We ran r2SCAN + one-dimensional multiphonon theory with HSE06 coupling on a B interstitial (B_i) in monoclinic HfO2 (net spin 1 μB at charge +2 and 0 μB at charge +1, in a metastable form at charge +1) (remark: one charge is never the lowest (negative U); other routes probably dominate; near or past the s-wave limit, so it only shows fast capture; such values missed their lab check badly, and real capture can be far faster) and found that its direct multiphonon electron capture cross-section at 300 K, charge state +2 is 5.4e-14 cm². When Ru(CO)4* → Ru(CO)3* + CO* on Ru(0001) precovered with 7.9 O atoms/nm² (1.02 nm² cell) is calculated with harmonic transition-state theory on RPBE//rev-vdW-DF2, the log10 of the forward rate coefficient in s⁻¹ at 200 °C is 11.7, the log10 of the forward rate coefficient in s⁻¹ at 300 °C is 11.9, the log10 of the forward rate coefficient in s⁻¹ at 400 °C is 12.0, the log10 of the reverse rate coefficient in s⁻¹ per surface site at 300 °C, for unit coverages of the reacting species is 8.1 and the common logarithm of the reaction probability per surface collision from the gas phase at 300 °C, layer blocking not included is -0.1. We ran PBE0-D3(BJ) on the gas-phase reaction ScCl2(SMe) → ScCl2 + SMe and found that its initial-state Sc-S bond length for the ligand that is lost is 2.347 Å, its sum of Wiberg-Mayer bond orders to the leaving ligand is 1.06, its relaxed bond force constant k_relaxed for the bond that dissociates is 195 N/m, its Bader fragment charge of the leaving ligand before dissociation is -0.56 e and its D_e (frozen fragment geometries) is 363 kJ/mol. We ran rev-vdW-DF2 on Sb in place of one Ti atom 4.0 Å below the Al-terminated Al3Ti(110) surface (Sb relaxes off the site) (remark: this method missed its lab check on pure metals) and found that its Sb-on-Ti defect formation energy E_f (chemical potentials: gas-phase SbH3 − 3/2 H2 for Sb, elemental solid for Ti) is 0.82 eV. When the O adatom on Cp-covered Rh(211) (1.7 Cp nm⁻²) (1.78 nm² cell) is calculated with RPBE//rev-vdW-DF2 (remark: the same calculation in rev-vdW-DF2 missed its lab check on clean surfaces; the search may have missed a lower arrangement of the layer; the clean surface's cell may differ in width), the adsorption energy penalty vs. the clean surface (positive = weaker binding) is -0.08 eV. We ran r2SCAN+rVV10 on a gain peak (mostly the antisymmetric C-H stretch of CH3 bonded to Si) in the infrared difference spectrum (after less before, reacting groups only, field normal to the surface, 20 cm-1 line width) of the step SiH3CH3(g) → SiH2CH3* + H* (at two bonded surface atoms (bare Si and bare Si)) on otherwise H-passivated (110) surface of Si (1.3 nm² cell) (remark: the product may have lower forms) and found that its harm. freq. is 3107 cm-1. When a pair made of a substitutional N impurity at the O site and a F interstitial (N_O–F_i) in quartz (O2Si) (P3_221, trigonal) (charge -1, spin 1/2, about C1 symmetry, nucleus: N with 2 Si at 1.69 to 1.73 Å, part of the defect and with the most spin) is calculated with r2SCAN on HSE06 geometries (remark: in a test radical the isotropic part was over 25% off the all-electron value), the ¹⁴N Fermi contact hyperfine constant is 53.1 MHz and the dipolar hyperfine coupling T of ¹⁴N (A∥ = A_iso + 2T) is 40.3 MHz. We ran ωB97X-D3(BJ) on gaseous SiF2(OSiH3) (name: difluoro(siloxo)silicon) and found that its distance between the central Si atom and a coordinating F atom is 1.593 Å, its distance between the central Si atom and a coordinating O atom is 1.613 Å, its F-Si-F angle (at the central atom) is 107 degrees, its smallest F-Si-O angle (at the central atom) is 108 degrees and its largest F-Si-O angle (at the central atom) is 110 degrees. When bis(tert-butylimido)bis(dimethylamido)molybdenum adsorbed on a full inhibitor layer of butylphosphonic acid (bound by BuPO3H2 → PC4H10O3* + ½ H2; 5.4 per nm²) on bare (110) face of tungsten (1.48 nm² cell) is calculated with rev-vdW-DF2//r2SCAN+rVV10 (remark: not checked against measurements; the reference layer relaxed to a lower form), the E_ads of the molecule (negative = bound) is -0.62 eV. When the 12 O atoms (those within 4 Å of the defect) at an O vacancy (charge 0; the missing O was bonded to 3 In and 1 Zn; nearest metals In at 1.8 Å, Zn at 1.8 Å, In at 2.2 Å, In at 2.9 Å and Zn at 3.7 Å) in amorphous oxide with a metal composition of In:Ga:Zn = 1:1:2 is calculated with r²SCAN (remark: not checked against measurements; a learned potential made the glass), the mean initial-state O 1s core-level shift (CLS) in binding energy vs. the same atoms without the defect is -0.02 eV. We ran GGA-PBEsol on wurtzite ZnO with Ca on 4.17% of the cation sites (stress-free, one quasi-random Zn46Ca2O48 cell, uniform polarization reversal through the layered hexagonal structure) (remark: the same calculation in r2SCAN+rVV10 missed its lab check; real films switch at far lower fields) and found that its intrinsic switching field from the maximum slope of the energy path, forward is 18.0 MV/cm and its intrinsic switching field from the maximum slope of the energy path, backward is 18.5 MV/cm. When the vapor-phase elimination of atomic Br from CHF2Br to give CHF2 is calculated with CCSD(T)//ωB97X-D3(BJ) (remark: not checked against measurements), the BDE(0 K) is 2.93 eV.